First-principles data

According to hybrid DFT (HSE06), Ca2Ir2ZnGe3 in Cm has a calculated VBM–CBM gap of 0.00 eV.
According to r2SCAN+U+rVV10, triclinic MnHg2TlCl8 in P-1, triclinic has a magnitude of the Mn spin magnetic moment with spin-orbit coupling of 3.74 Bohr magnetons.
According to DFT (r2SCAN), monoclinic IrPa2S6 in P21/c, monoclinic has a nearest-neighbour Ir–S distance of 2.38 Å and a nearest-neighbour Pa–S distance of 2.65 Å.
According to r2SCAN+rVV10, the 119Sn Mössbauer effect in monoclinic SnCeCs2Se4 in P2/m, monoclinic has a Sn Mössbauer isomer shift with respect to CaSnO3 or SnO2 of 3.68 mm/s, a quadrupole splitting (QS) at the Sn site of -0.15 mm/s, an electric field gradient V_zz at Sn of 1.82 ×10²¹ V/m² and an asymmetry parameter of the electric field gradient at Sn of 0.22.
According to DFT (r2SCAN), tetragonal ScMg6LiO8 in P4/mmm, tetragonal has an E_f of -3.02 eV/atom.
According to DFT (r2SCAN), Cr5Si in Cmmm has a logarithmic volume derivative of the magnetic moment of 3.21 and a B of 94.3 GPa.
At the hybrid DFT (HSE06) level, orthorhombic SnZrSeS3 in Pmn21, orthorhombic shows a calculated VBM–CBM gap of 0.81 eV.
At the r2SCAN shifted to the HSE06 gap level, orthorhombic Ga4CaSrO8 in Imm2, orthorhombic shows a static refractive index n(0) of 1.76, a high-frequency dielectric constant ε_∞ of 3.11, a n(589 nm) of 1.79, a long-wavelength refractive-index anisotropy of 0.040, a double refraction for 589 nm light of 0.043 and an Abbe value of 41.
At the DFT (r2SCAN) level, Ba2Ir2Ga2B in C2/m shows a Ga 4p orbital occupancy per atom of 2.5, a Ga 4p-band center vs. E_F (occupied states) of -2.16 eV, a B 2p orbital occupancy per atom of 2.4 and a B 2p-band center vs. E_F (occupied states) of -3.20 eV.
At the DFT (r2SCAN) level, orthorhombic V2ZrB4 in Immm, orthorhombic shows an unscreened Drude plasma frequency ħω_p of 3.20 eV, a minimum Drude plasma frequency over polarization directions of 2.96 eV, an energy of the lowest-lying plasmon of 22.50 eV, a solar-weighted absorptance of an optically thick sample of 43 %, a visible transmittance T_vis at a film thickness of 10 nm of 23 % and a width of the energy range where the principal components of Re ε differ in sign of 0.00 eV.
At the DFT (r2SCAN) level, orthorhombic Sn6CuSc2 in Cmmm, orthorhombic shows a magnitude of the Cu quadrupole coupling constant of 2.84 MHz and a position of the highest-frequency peak in the copper NQR spectrum of 1.50 MHz.
At the r2SCAN shifted to the HSE06 gap with spin–orbit coupling level, monoclinic UCa2Rb2O6 in C2/m, monoclinic shows a refractive index along c* at a wavelength of 589 nm of 1.74, a refractive index n along [100] at λ = 589 nm of 1.81 and a real part of the refractive index for E ∥ b at 589 nm of 1.83.
At the DFT (r2SCAN) level, monoclinic PtHf2P in P21/m, monoclinic shows a worst-axis resistivity scaling figure of merit ρ_0 × λ of 55.2 ×10⁻¹⁶ Ω m².
According to hybrid DFT (HSE06), hexagonal SbTeCl in P63mc, hexagonal has a calculated VBM–CBM gap of 1.47 eV.
At the r2SCAN+rVV10 level, monoclinic PuLa2Cs3Te6 in C2/m, monoclinic shows a magnitude of the Pu spin magnetic moment with spin-orbit coupling of 4.80 Bohr magnetons and a total spin magnetization with SOC of 4.87 μB per formula unit.
At the r2SCAN with spin–orbit coupling level, monoclinic GaBaSbO5 in C2/c, monoclinic shows a spin splitting of the valence band of 0.00 meV, a spin-splitting parameter α of the valence band of 0.00 eV Å, a spin-orbit-induced spin splitting in the conduction band of 0.00 meV and a linear spin-splitting coefficient of the conduction band of 0.00 eV Å.